Computed values

N_O with added H near the a-HfO2/a-In2O3 interface, 0.6 Å from interface 1 on the amorphous In2O3 side by r2SCAN (remark: one site in one model; includes a wider rearrangement of the stack; the passivant doesn't stay bonded at the defect; not checked against measurements) -> binding energy (positive if bound) relative to a free H atom (charge +3 before and after) 3.47 eV
cubic Ta (Im-3m), Zn hopping between interstitial positions by PBEsol on r2SCAN geometries (remark: the same calculation in r2SCAN missed its lab check) -> energy of the highest saddle above the substitutional guest 3.86 eV
HfZrO4 (Pc), Rh on Hf's site, net spin 0 μB at charge -3 and 1 μB at charge -4, in a metastable form at charge -3 by DD-r2SCAN (remark: it has rearranged away from the named sites; a lower electronic state was found; one charge is never the lowest (negative U); such values missed their lab check) -> relaxation energy (charge -3, from the geometry of charge -4) 1.55 eV, Huang Rhys factor (charge -3, from the geometry of charge -4) 45, effective phonon energy (charge -3, along the -3/-4 configuration coordinate) 30 meV, relaxation energy (charge -4, from the geometry of charge -3) 1.51 eV, Huang Rhys factor (charge -4, from the geometry of charge -3) 58, effective phonon energy (charge -4, along the -3/-4 configuration coordinate) 22 meV
substitutionally In-doped MgZnO2 (Pmc21), In_Zn on 3.12% of the Zn sites, 6.6×10²⁰ cm⁻³, non-SOC calculation, ordered alloy host at its undoped r2SCAN lattice constants, periodic neutral impurity array by r2SCAN (remark: the same calculation in HSE06 missed its lab check) -> optical effective mass along a (undoped host with as many electrons in rigid bands) 0.429 m_e, optical effective mass along b (undoped host with as many electrons in rigid bands) 0.448 m_e, optical effective mass along c (undoped host with as many electrons in rigid bands) 0.439 m_e
GaAs(110) surface without adsorbates, reaction Sb(CH3)3(g) → Sb(CH3)2* + CH3* (dissociative adsorption; Sb(CH3)2 goes to the As atom and CH3 to the Ga atom) at two bonded surface atoms (bare Ga and bare As), lateral cell area of 1.35 nm² by r2SCAN+rVV10 -> Bader charge of the reacting As atom at the transition state -0.77 e, Bader charge of the reacting Ga atom at the transition state 0.87 e, Bader charge of the reacting Sb atom at the transition state 1.16 e, Bader charge of the reacting C atom at the transition state -0.48 e
Si(001)-2×1 with all other surface sites capped by H, band of the Ge-Si stretch of SiH3 bonded to Ge (one mode per cell) at the reacting site after the step Si2H6(g) → SiH3* + SiH3* (at neighbouring atoms of two dimers in one row (bare Si and bare Ge)), A_cell = 2.4 nm² by rev-vdW-DF2 (remark: the product may have lower forms; less sure, as it couples to atoms that were held) -> harmonic wavenumber 335 cm-1
Ir(111) (clean), band of the antisymmetric Mo-F stretch of F bonded to Ir and Mo (one mode per cell) at the reacting site after the step MoF6 → MoF5* + F*, A_cell = 1.0 nm² by rev-vdW-DF2 (remark: not checked against measurements; the product may have lower forms) -> infrared intensity (per cell, field normal to the surface) 0.0 km/mol
[WF4(OH)2]²⁻(aq), oct., spin mult. 3 by B3LYP-D4/C-PCM with no outer waters -> shortest bond length from W to F 2.023 Å, longest bond length from W to F 2.052 Å, bond length from W to hydroxide 1.984 Å
rutile GeO2 (P4_2/mnm), F_O–N_O pair, charge +1, spin 1/2, about C2v symmetry, nucleus: N with 3 Ge at 1.89 to 1.97 Å, part of the defect and with the most spin by HSE06 -> principal ¹⁴N hyperfine value (smallest in size) -6.82 MHz, principal ¹⁴N hyperfine value (middle in size) -7.08 MHz, principal ¹⁴N hyperfine value (largest in size) 121 MHz, core-polarization part of the isotropic ¹⁴N hyperfine coupling -43.7 MHz
wurtzite AlN (P63mc), Ge on Al's site next to Hf on Al's site, charge +1, spin 1/2, about C1 symmetry, nucleus: Al with 4 N at 1.88 to 1.89 Å, 3.16 Å from the atom with the most spin by HSE06 (remark: this charge is never the stable one; the isotropic part lacks core polarization) -> principal ²⁷Al hyperfine value (smallest in size) 26.5 MHz, principal ²⁷Al hyperfine value (middle in size) 26.6 MHz, principal ²⁷Al hyperfine value (largest in size) 32.4 MHz
wet-chemical oxidation by H2O2 of the Si-C bond of Si(OH)F2-CH2SiH3, a molecular cluster representing SiC or SiCO, in water, stepwise oxidation mechanism, 3 additional explicit waters, etchant concentration 1 mol/L by ωB97M-V/SMD//B3LYP-D4 (remark: this method missed its lab check; probably too high, as this functional overestimates saddles with a long O-O bond) -> gas-phase electronic part of the Gibbs energy barrier at 25 °C 41.7 kJ/mol, continuum solvation part of the Gibbs energy barrier at 25 °C 39.6 kJ/mol, zero-point part of the Gibbs energy barrier at 25 °C 1.3 kJ/mol, thermal enthalpy part of the Gibbs energy barrier at 25 °C -0.4 kJ/mol, entropic (-TΔS) part of the Gibbs energy barrier at 25 °C 53.1 kJ/mol
metathesis reaction SiH2I2 + SnCl4 → SiHClI2 + SnHCl3 in the gas phase by ωB97X-D3(BJ) -> Si-Cl distance (new bond in the first product) 2.03 Å, Si-Cl Mayer bond order (new bond in the first product) 1.21, Hirshfeld charge on the Si in the first product 0.25 e, Sn-H distance (new bond in the second product) 1.69 Å, Sn-H Mayer bond order (new bond in the second product) 0.91, Hirshfeld charge on the Sn in the second product 0.55 e
hydroxylated (111) surface of bixbyite-type In2O3 with a bridging OH coverage of 3.4 nm⁻², surface In atom (bonded to 5 O, and to Br of the adsorbate; 1.6 Å below the adsorbate-free surface's top heavy atom) beside reacted HBr (split into Br (on In) and H (on O)), surface coverage 0.56 nm⁻² by r2SCAN ΔSCF on r2SCAN+rVV10 geometries (remark: its lab check passed, but had no case like this; its calibration, in a metal, may not carry over; other products may be lower) -> core-level In 3d5/2 binding energy (from the vacuum level of the adsorbate-free surface, calibrated to one measured line) 448.88 eV
clean NiSi(010) (Pnma setting, b the shortest axis), N atom (bonded to 2 C and Hf; one of 2 alike) of intact adsorbed Hf(NMe2)4, surface coverage 0.44 nm⁻² by r2SCAN ΔSCF on r2SCAN+rVV10 geometries (remark: not checked against measurements; the thin slab distorts; the surface is metastable, as it has a lower form; partly dissociated, with a bond stretched by over 18%) -> core-level N 1s binding-energy shift (relative to N bonded to 2 C and Hf in gaseous Hf(NMe2)4, after adding the adsorbate-free surface's work function) -0.22 eV, initial-state part of the N 1s shift (relative to N bonded to 2 C and Hf in gaseous Hf(NMe2)4, after adding the adsorbate-free surface's work function) 1.63 eV, final-state (screening) part of the N 1s shift (relative to N bonded to 2 C and Hf in gaseous Hf(NMe2)4, after adding the adsorbate-free surface's work function) -1.85 eV
non-crystalline In-Ga oxide of metal composition In:Ga = 2:1, O atom (bonded to 2 In and 1 Ga; to 3 In and 1 Ga without the defect; 3.06 Å from the defect) at an O vacancy with one H 2.6 Å away (charge -1; as H on metal; the missing O was bonded to 2 In and 1 Ga; the metals nearest to the vacant site are In at 1.4 Å, In at 1.9 Å, Ga at 2.2 Å, In at 3.4 Å and In at 3.4 Å) by r2SCAN (remark: not checked against measurements; a learned potential made the glass; metals trap two of the electrons, and in HSE06 such forms are almost never as stable as charge +1; without the cell's charged background, about 0.2 eV higher per unit of positive charge; with the core hole its sign may differ) -> initial-state O 1s binding-energy shift (relative to its element's mean in the defect-free film) -0.33 eV, initial-state O 1s binding-energy shift (relative to the same atom without the defect) -0.56 eV
4H-SiC (P63mc), C on Si's site next to N on C's site, 4H polytype, charge 0, Cs symmetry by PBEsol at r2SCAN's lattice -> mean distance from C to 3 C neighbours (for the defect's C) 1.554 Å, mean distance from N to 3 Si neighbours (for the defect's N) 1.776 Å
non-crystalline In-Zn oxide of metal composition In:Zn = 1:5, hydroxyl's H at an O vacancy holding two H (charge +2) by r2SCAN (remark: such values missed their lab check, which had only other elements; a learned potential made the glass; some sites include a lasting rearrangement of the glass) -> size of the quadrupole coupling C_Q of ²H (mean over 6 sites) 0.200 MHz, size of the quadrupole coupling C_Q of ²H (lowest of 6 sites) 0.139 MHz, size of the quadrupole coupling C_Q of ²H (highest of 6 sites) 0.279 MHz, scatter (1σ) of the size of the quadrupole coupling C_Q of ²H (over 6 sites) 0.054 MHz
hexagonal MoP (P-6m2), Sc diffusion by exchange with a vacancy, substitutional on the Mo site, paired with V_Mo by optB86b-vdW on r2SCAN geometries (remark: the same calculation in r2SCAN missed its lab check; a structure wasn't relaxed in its final electronic state) -> activation energy of diffusion at a fixed vacancy concentration 3.87 eV
HCOOH* → COOH* + H*, Ru(0001), 1.9 chd nm⁻² precoverage, 1.59 nm² cell, chd: 1,3-cyclohexadiene by harmonic transition-state theory on RPBE//rev-vdW-DF2 -> log10 of the forward rate constant in s⁻¹ (200 °C) 8.4, log10 of the forward rate constant in s⁻¹ (300 °C) 9.1, log10 of the forward rate constant in s⁻¹ (400 °C) 9.6, log10 of the backward rate constant in s⁻¹ (300 °C, per site at unit coverages) 2.8
gaseous CFCl3, name: trichlorofluoromethane by binary-encounter-Bethe (BEB) theory on G0W0 levels//ωB97X-D3(BJ) (remark: not checked against measurements) -> electron energy at the peak of the ionization cross section 78 eV
aqueous conversion of [TiO(C6H5NO2)(H2O)4]²⁺ (distorted octahedral, singlet, ligand bound by 1 carboxyl O, protonated at ring N) to [Ti(C6H5NO2)(OH)2(H2O)3]²⁺ (octahedral, singlet, ligand bound by 1 carboxyl O, protonated at ring N), balanced by liquid water; ligand, in any protonation state: picolinate by ωB97M-V/SMD//B3LYP-D4 with no outer waters (remark: not checked against measurements) -> standard Gibbs energy change at 25 °C 2.6 kJ/mol
pristine W(110) after an uptake of 28.3 H atoms nm⁻², recoil ejection of WH from the surface, outward normal kick, whole WH moiety, anchored by 10 W-W and 4 W-H back-bonds, W 1.73 Å below the highest atom, 0.85 nm² cell, 0 K by r2SCAN molecular dynamics (remark: not checked against measurements) -> outward kinetic energy left to the WH4 once it has escaped (estimated after a recoil of 11.28 eV) 0.28 eV, outward kinetic energy left to the WH5 once it has escaped (estimated after a recoil of 11.9 eV) 0.63 eV, outward kinetic energy left to the WH3 once it has escaped (estimated after a recoil of 14.52 eV) 3.36 eV
non-crystalline In-Ga oxide of metal composition In:Ga = 1:5, O atom (bonded to 3 Ga; 2.36 Å from the defect) at an O vacancy holding two H (charge 0; as two H on metals; the missing O was bonded to 3 Ga; nearest metals Ga at 2.0 Å, Ga at 2.1 Å, Ga at 2.5 Å, Ga at 3.4 Å and In at 3.5 Å) by LAK on r2SCAN geometries (remark: such values missed their lab check; a learned potential made the glass) -> quadrupole coupling C_Q of ¹⁷O 5.06 MHz
hexagonal V2AlC (P6_3/mmc), Os_C by RPBE on r2SCAN geometries (remark: not checked against measurements) -> solution energy (against bulk Os and diamond) 5.90 eV
α-cristobalite SiO2 (101) with silanol number α_OH = 4.9 nm⁻² (single silanols), Ta atom (bonded to 5 O, and to O of the surface) of intact adsorbed Ta(OMe)5, surface coverage 0.61 nm⁻² by PBEsol ΔSCF on r2SCAN+rVV10 geometries (remark: not checked against measurements; less sure for a transition metal in a compound) -> core-level Ta 4f7/2 binding-energy shift (relative to Ta bonded to 5 O in gaseous Ta(OMe)5) -0.08 eV
wet chemical oxidation of the Ge-Si bond in SiGe (cluster model Ge(SiH3)(OH)2-SiH3) by aqueous H2O2, stepwise oxidation mechanism, 6 additional explicit waters, etchant concentration 1 mol/L by PBE0-D3(BJ)/SMD//B3LYP-D4 (remark: this method missed its lab check) -> Gibbs energy of the first intermediate relative to the separated reactants (with the bond whole, 25 °C) 74.9 kJ/mol, Gibbs energy of the second intermediate relative to the separated reactants (with the bond whole, 25 °C) 47.3 kJ/mol, Gibbs energy of the third intermediate relative to the separated reactants (with the bond broken and nothing in its place, 25 °C) 39.9 kJ/mol, Gibbs energy of the fourth transition state relative to the separated reactants (Ge-O forms, O-O breaks and 2 H transfers, 25 °C) 73.3 kJ/mol
8-formula-unit BaTiO3 perovskite supercell with 4 Pb substituted for Ba, single quasirandom atomic arrangement, relaxed to σ_ij = 0 by LDA (remark: not checked against measurements) -> energy relative to 0.5 perovskite BaTiO3 + 0.5 perovskite PbTiO3 7.5 meV per formula unit
amorphous GeSe2, one Xe atom, at one cell's lowest site, centred 3.31 Å from the nearest atom of the undisturbed glass, closest contact Xe to Se 3.61 Å, at rest by r2SCAN+rVV10 (remark: a learned potential made the glass) -> harmonic wavenumber of the guest with the glass held still (highest mode) 70 cm-1, harmonic wavenumber of the guest with the glass held still (2nd highest mode) 60 cm-1, harmonic wavenumber of the guest with the glass held still (3rd highest mode) 50 cm-1
InF2(H2O)–NHIn(OH)2(H2O) + H3O⁺(aq) (In–N acid hydrolysis, InN cluster model), 3 extra explicit H2O, [etchant] = 1 M, hydrolysis pathway by LC-ωPBE-D3(BJ)/SMD//B3LYP-D4 (remark: this method missed its lab check; includes the metal's uptake of water; the metal may hold too few waters; forms with a further bridge, which can be much lower, were left out) -> Gibbs energy of the reactant complex relative to the separated reactants (25 °C) -68.4 kJ/mol, Gibbs energy of the transition state relative to the separated reactants (In-N breaks and H transfer, 25 °C) 9.4 kJ/mol, Gibbs energy of the product complex relative to the separated reactants (25 °C) -70.2 kJ/mol
α-Al2O3 (R-3c), Te on O's site, net spin 0 μB at charge +4 and 1 μB at charge +3 by r2SCAN (remark: it has rearranged away from the named sites; one charge is never the lowest (negative U); an unsure charge correction; from an extrapolated curve; such barriers missed their lab check, and real ones can be far lower) -> classical capture barrier from the configuration-coordinate curves (electron capture at charge +4) 1.61 eV
H3O⁺-promoted hydrolysis in water of the Ti-O bond in Ti(OSiH3)2(OH)-OSiH3, a cluster model of titanium silicate, 3 extra explicit H2O, [etchant] = 1 M, hydrolysis pathway by ωB97M-V/SMD//B3LYP-D4 (remark: this method missed its lab check; the metal has fewer neighbors than in many solids, so may react far more easily than its film; the metal may hold too few waters; ωB97M-V's barriers on metals are below measured ones; forms with a further bridge, which can be much lower, were left out) -> gas-phase electronic part of the Gibbs energy barrier at 25 °C 58.7 kJ/mol, continuum solvation part of the Gibbs energy barrier at 25 °C 2.4 kJ/mol, zero-point part of the Gibbs energy barrier at 25 °C -6.0 kJ/mol, thermal enthalpy part of the Gibbs energy barrier at 25 °C -2.0 kJ/mol, entropic (-TΔS) part of the Gibbs energy barrier at 25 °C 4.0 kJ/mol
single Cl atom inserted into amorphous TiN, avg. over cells, w/o ZPE by PBEsol on rescaled r2SCAN geometries (remark: not checked against measurements; the glass itself settled at a site, which makes this unsure; a most stable site has a host atom moved to another place, and a lower one may have been missed; a site's energy may be too low, if the glass itself settled; a learned potential made the glass) -> solution energy at the most stable site (per atom, from Cl2 gas) -1.91 eV